At the OFR2 level, Sr4Mg2In6Al7Cd in Amm2 (middle pair) shows a density of states within about 0.4 eV of the Fermi level of 0.274 states/eV per atom.

According to TM, Ti5TaC5 in P-1 has a density of states within about 0.4 eV of the Fermi level of 0.358 states/eV per atom.

At the MS0 level, RuPdP in F-43m shows a density of states within about 0.4 eV of the Fermi level of 0.412 states/eV per atom.

At the r²SCAN level, neutral O in an interstitial position in orthorhombic PdPtRuTa in #47 (cell size N_atoms = 32) shows a density of states within about 0.4 eV of the Fermi level of 0.575 states/eV per atom.

According to LDA, Pb2HfNbO6 in Fm-3m has a density of states within about 0.4 eV of the Fermi level of 0.370 states/eV per atom.

At the r²SCAN level, a neutral Ni vacancy (next to 6 Co, 3 In and 2 Sb) in hexagonal InNi2Co2Sb in #187 (cell size N_atoms = 36) (remark: not the ground state) shows a density of states within about 0.4 eV of the Fermi level of 0.576 states/eV per atom, a spin polarisation near the Fermi level of -44.10 %, a net spin moment of the cell of 19.62 μB and a largest spin moment on one atom of 1.661 μB.

At the HSE06 level, a neutral Se-on-Mo antisite (site 2 of 2) in monoclinic SnMo2Se6 in #8 (cell size N_atoms = 27) (remark: doubtful: the cells may differ in a second way, such as a distortion that only some of them made, so their differences needn't come from the stated change) shows a density of states within about 0.4 eV of the Fermi level of 0.111 states/eV per atom.

At the BEEF-vdW level, a neutral Pt vacancy (site 4 of 7) in monoclinic Pt7Ru5 in #8 (cell size N_atoms = 36) shows a density of states within about 0.4 eV of the Fermi level of 1.094 states/eV per atom.

According to r²SCAN, Si on the C site (site 2 of 2) in trigonal WNb4C2N3 in #156 (12.5% Si substitution) has a density of states within about 0.4 eV of the Fermi level of 0.347 states/eV per atom.

At the PBEsol level, Co on the Rh site (site 2 of 2) in monoclinic RhNb in #10 (sublattice concentration 1/12) shows a density of states within about 0.4 eV of the Fermi level of 0.961 states/eV per atom.

At the HSE03 level, Sn on the Al site (15-fold site) in monoclinic Al8Ir2Ge in #12 (6.25% Sn substitution) shows a density of states within about 0.4 eV of the Fermi level of 0.191 states/eV per atom.

According to BEEF-vdW, Mn on the Mo site (next to 8 Ta) in trigonal Mo4Ta5 in #164 (sublattice concentration 1/16) has a density of states within about 0.4 eV of the Fermi level of 0.792 states/eV per atom.

According to LDA, Ir substituting for Ge in Hf3Ge2 in P4/mbm (1 in 12) has a density of states within about 0.4 eV of the Fermi level of 0.714 states/eV per atom.

According to r²SCAN, tetragonal IrNi3La2Ge4 in #115 has a density of states within about 0.4 eV of the Fermi level of 0.494 states/eV per atom, a spin polarisation near the Fermi level of 3.31 % and a largest spin moment on one atom of 0.414 μB.

At the r2SCAN-L level, a neutral vanadium-on-Si antisite in tetragonal VZr2Si2 in #127 (cell size N_atoms = 30) shows a density of states within about 0.4 eV of the Fermi level of 0.777 states/eV per atom.

According to HISS, monoclinic GeSiC3 in #8 has a density of states within about 0.4 eV of the Fermi level of 0.058 states/eV per atom.

According to HSE12s, monoclinic Al4RhMg2Ge2 in #12 has a density of states within about 0.4 eV of the Fermi level of 0.189 states/eV per atom.

At the BEEF-vdW level, a neutral Se self-interstitial in rhombohedral BiY8Te4Se3 in #166 (cell size N_atoms = 32) shows a density of states within about 0.4 eV of the Fermi level of 0.446 states/eV per atom.

At the PBEsol level, rhombohedral RhCaF6 in #148 shows a density of states within about 0.4 eV of the Fermi level of 0.629 states/eV per atom, a spin polarisation near the Fermi level of -61.27 % and a largest spin moment on one atom of 0.587 μB.

At the BEEF-vdW level, Au on the Ir site in trigonal Ir2RuSi2 in #164 (sublattice concentration 1/12) shows a density of states within about 0.4 eV of the Fermi level of 0.450 states/eV per atom.

According to PBEsol, a neutral Cu vacancy (site 1 of 3) in Sr2LaCu9 in C2/m (36-atom cell) has a density of states within about 0.4 eV of the Fermi level of 0.547 states/eV per atom.

According to r²SCAN, a neutral Si vacancy in tetragonal SnIr2Ba2Si in #99 (cell size N_atoms = 24) has a density of states within about 0.4 eV of the Fermi level of 0.620 states/eV per atom.

At the PBEsol level, Rh on the Fe site (next to 4 Fe and 4 Ge) in cubic CoFe2Ge in #216 (sublattice concentration 1/16) shows a density of states within about 0.4 eV of the Fermi level of 0.628 states/eV per atom, a spin polarisation near the Fermi level of -9.29 %, a net spin moment of the cell of 40.55 μB and a largest spin moment on one atom of 2.713 μB.

At the r²SCAN level, trigonal VNb2TaN4 in #156 shows a density of states within about 0.4 eV of the Fermi level of 0.131 states/eV per atom.